Simulation summary

According to PBEsol on HSE06 geometries, substitutional germanium paired with an interstitial carbon atom (Ge_Si–Cᵢ) in Si (charge +1, spin 1/2, about Cs symmetry, nucleus: Si with 1 C at 1.77 Å and 2 Si at 2.29 Å, 1.77 Å from the atom with the most spin) (remark: sensitive to the k-mesh; rough, as it's sensitive to the k-mesh; the isotropic part lacks core polarization) has a ²⁹Si isotropic hyperfine coupling constant of 8.69 MHz and an anisotropic HF interaction constant b for ²⁹Si (defined by A∥ = a + 2b) of -0.04 MHz.